DFT results

Q: What does DFT (PBEsol) give for Ni1 Pt1 S2 (I4$_{1}$22)?
A: The E$_{f}$ is -0.40 eV per atom.

Task: estimate the DFT (r2SCAN) result for Au2 Hg2 Y2 Zn1 (Cm).
Answer: E$_{f}$ -0.61 eV per atom

Task: estimate the WC result for the As2 Ga1 Pd7(100) surface (I4/mmm) (7.9 Å film).
Answer: density of states within about 0.2 eV of the Fermi energy 0.421 states/eV per atom

Task: estimate the HISS+SOC result for a (010)-oriented film of ordered Mg$_{0.5}$Hg$_{0.5}$S (about 9 Å thick (on the ordered crystal's own axes), with Pb for the outermost Hg).
Answer: ionization energy 7.11 eV

Task: estimate the hybrid DFT (HSE06) result for the Bi1 Fr1 Pb1(100) surface (Imm2) (10.3 Å film).
Answer: electron affinity χ 2.54 eV

Task: estimate the DFT (PBEsol) result for a neutral C vacancy (site 3 of 5) in Ta3TiVC5 (R3m) (40-atom cell, from the pure elements).
Answer: ΔE$_{f}$ 0.86 eV

Q: What does HSE06+D3(BJ) give for an atomically thin sheet of Mo2 S5 Te1 W1 (Cm) (3 layers)?
A: The theoretical lowest direct bandgap is 0.506 eV and the hole effective mass (harmonic mean over directions) is 1.414 m_e.

Task: estimate the hybrid DFT (HSE06) result for Al3 Ta2 Zn3 (Pmmm).
Answer: density of states within about 0.4 eV of the Fermi energy 0.245 states/eV per atom

Q: What does DFT (r2SCAN) give for the Al1 In1 O3(100) surface (Pnma) (5.2 Å film)?
A: The ionization energy is 6.57 eV.

Q: What does DFT (r2SCAN) give for S on the O site (3-fold site) in orthorhombic SrCuO$_{2}$ (1 in 16)?
A: The substitution energy E$_{sub}$ is 2.40 eV.

Task: estimate the PBE0 result for a neutral vacant N site (site 6 of 8) in ordered Ge$_{1.5}$Si$_{1.5}$N$_{4}$ (Cc) (28-atom cell) (remark: doubtful).
Answer: theoretical maximum gap around the Fermi energy 2.049 eV

Task: estimate the hybrid DFT (HSE06) result for a neutral vacant H site (1-fold site) in H5 K3 Mn1 (I4/mcm) (36-atom cell, from the pure elements) (remark: not the ground state; doubtful: it includes the strain energy of another functional's geometry).
Answer: ΔE$_{f}$ 1.34 eV